Computed values

Formula, Space group, Case, Method, Remark, Result
Cd2Be5S7, R3m, -, DFT-PBEsol, -, hole mass (harmonic mean over directions) 0.741 m_e
NaCa4Ta3O12, #229, -, MACE-MPA-0 (machine-learned potential), without LO-TO splitting, highest zone-center phonon 870 cm-1
ZnIn2SnN4, #6, -, DFT (r2SCAN), -, density 6.660 g/cm³; mean distance to the nearest neighbour 2.072 Å; lattice constant a 5.616 Å; lattice constant b 3.467 Å; lattice constant c 6.016 Å; β of the conventional cell 90.07 °
Ag3AuHg2O8, #2, -, evGW0@r2SCAN, -, computed band gap 1.83 eV
Zr3Rh2Ga4, #174, P = 8 GPa, DFT (r2SCAN), -, density of states within about 0.2 eV of the Fermi level 0.317 states/eV per atom
V3Mn2Al, #123, -, PET-OMat-S (machine-learned potential), -, volume 12.7 Å³/atom
Ni2SnSb, #38, -, mBEEF, doubtful: it includes the strain energy of another functional's geometry, formation energy -0.21 eV/atom
PdAu2F5, #12, -, DFT-PBEsol, -, mean distance from the Au site to its 2 nearest neighbours 2.046 Å
YAP (yttrium monoaluminate), -, -, LMBJ, doubtful, hole mass (harmonic mean over directions) 1.287 m_e
BaLuCuFeO5, #99, -, r2SCAN+rVV10, not the ground state, magnetic moment 0.54 μB/atom
SrPdBi2O6, #146, -, PBEsol+DMFT, -, largest lasting moment of a d shell in the paramagnet 0.044 μB; largest instantaneous moment of a d shell 1.107 μB
Ba2PtCu, #11, -, hybrid DFT (HSE06), -, volume 31.7 Å³/atom
Mn5Fe, #65, -, MEAM (force field), without LO-TO splitting, highest zone-center phonon 202 cm-1
InRhCo2C, #123, -, DFT-PBEsol, -, density of states within about 0.2 eV of the Fermi level 0.510 states/eV per atom
Pb2ZrO2Se2, #139, under uniaxial strain of +3% in the [110] direction, PET-OMAD-S (machine-learned potential), -, volume 20.3 Å³/atom
La2Pd2Tl, #127, -, hybrid DFT (HSE06), -, computed band gap 0.00 eV
SrZrTeO6, P312, -, GW (G0W0 from LDA), -, computed band gap 4.97 eV
LiNbRhIn, #216, in the LiNbRhAl lattice, DFT (r2SCAN), -, Poisson's ratio (Hill average) 0.316; longitudinal speed of sound in a polycrystal 6.125 km/s; transverse speed of sound in a polycrystal 3.176 km/s; elastic Debye temperature 435.6 K
Mn7PdN2, #123, -, hybrid DFT (HSE06), not the ground state; doubtful, largest spin moment on one atom 3.853 μB
RuCu3Al5, #119, under uniaxial strain of +1.2% in the [100] direction, PBEsol+DMFT, -, largest lasting moment of a d shell in the paramagnet 0.255 μB; largest instantaneous moment of a d shell 1.527 μB; mass enhancement of the quasiparticles 1.149
Zn3Lu4Ga, #123, -, WC, doubtful: it includes the strain energy of another functional's geometry, formation energy -0.40 eV/atom
Ca3CdO4, #47, -, hybrid DFT (HSE06), -, computed band gap 3.63 eV
RbGeO, I4/mmm, at 1 GPa, vdW-DF2, -, density of states within about 0.2 eV of the Fermi level 0.191 states/eV per atom
L12 Pd3Sn, Pm-3m, +1.5% biaxial strain in the (111) plane, DFT (r2SCAN), -, reflectance at 589 nm 68.85 %; refractive index at 589 nm 2.951; extinction coefficient at 589 nm 4.721; refractive index at 193 nm 1.395; extinction coefficient at 193 nm 1.743